Simulation summary

r²SCAN+rVV10 predicts that a free-standing (001) slab of polar orthorhombic (Pca21) HfO2 with 4 cation layers (polar axis c, with 2 × (O replaced by 2 F) on each face per 26 Å² cell, faces named by its polarization as cut) (remark: not checked against measurements; the film left that phase as it relaxed, and what it became depends on the search; rough, as the bare film leaves this phase) has an oxygen-to-fluorine substitution energy of the bare film per O replaced by 2 F (reactant HF, byproduct H2O, negative if favorable) of -2.777 eV.
HSE06 on r²SCAN+rVV10 geometries predicts that a free-standing (011) slab of polar orthorhombic (Pca21) ZrO2 with 6 cation layers (polar axis c, with 3 H2O taken up on each face and 1 × (H⁺ taken off on the positive face and H⁺ added on the negative face) per 38 Å² cell) (remark: not checked against measurements; rough, as the bare film leaves this phase) has a total adsorption energy E_ads of H2O per cell, referenced to the clean film (negative = exothermic) of -5.471 eV.
LDA on r²SCAN+rVV10 geometries predicts that a free-standing (111) slab of polar orthorhombic (Pca21) Hf0.5Zr0.5O2 with 5 cation layers (polar axis c, Hf and Zr in alternate planes, with 4 H2O taken up on each face per 45 Å² cell) (remark: the same calculation in r2SCAN+rVV10 missed its lab check; includes the effect of the field from its faces' net charge) has an average adsorption energy E_ads per H2O molecule, referenced to the clean slab (negative if favourable) of -1.548 eV.